formula	symmetry	system	functional	frequency of the lowest Γ-point optical mode (negative values denote imaginary frequencies) [cm⁻¹]
rhombohedral Al2NP	R3m	-3% biaxial strain in the (0001) plane	DFT-PBEsol	143.8